DFT results

r²SCAN+rVV10 predicts that the band of the bend of OH bonded to Zr (2 modes per cell) at the reacting site before the step Zr-O-H* + Hf(NMe2)4 → Zr-O-Hf(NMe2)3* + HNMe2 (earlier: ZrCl4 binds at O-H and loses Cl as HCl, then H2O replaces the grafted group's Cl with OH, releasing HCl (three times)) on low-cristobalite SiO<sub>2</sub>(101) (single-silanol coverage: 4.9 nm⁻²) (supercell cross-section 1.6 nm²) (remark: such values missed their lab check in r2SCAN+rVV10; less sure, as it couples to atoms that were held) has a lower end of the band's harmonic frequency range of 619 cm-1 and an ω<sub>harm</sub> (highest mode of the band) of 645 cm-1.